Simulation summary

* ThH2Br2 [Cmcm]: optB86b-vdW volume 22.5 A^3/atom
* ScMg<sub>2</sub>SbO<sub>6</sub> [R3]: r2SCAN mass per unit volume 4.71 g/cm3, ΔE vs. competing phases -4 meV atom⁻¹, crystal binding energy relative to isolated atoms 5.45 eV/atom
* ordered Ba<sub>0.5</sub>Ca<sub>0.5</sub>SiO<sub>3</sub> [P4/mmm]: r2SCAN volume 10.0 A^3/atom
* Co<sub>3</sub>LiO<sub>4</sub> [C2/m]: r2SCAN+U formation energy -1.38 eV/atom